First-principles data

[r2SCAN molecular dynamics] AlF3, F knock-on, α-AlF3 structure, struck atom bonded to 2 Al, 176-atom cell, T = 0 K, recoil about 3° off [10-10] and 49° off the nearest bond vector, passing 0.3 Å from the F atom 5.0 Å ahead, one 29.7 eV recoil run: potential energy increase ΔU with respect to the ideal lattice after 3.24 fs = 1.93 eV, potential energy increase ΔU with respect to the ideal lattice after 4.55 fs = 3.88 eV, potential energy increase ΔU with respect to the ideal lattice after 6.56 fs = 7.83 eV, potential energy increase ΔU with respect to the ideal lattice after 9.47 fs = 13.03 eV, potential energy increase ΔU with respect to the ideal lattice after 14.13 fs = 10.22 eV, potential energy increase ΔU with respect to the ideal lattice after 20.36 fs = 11.96 eV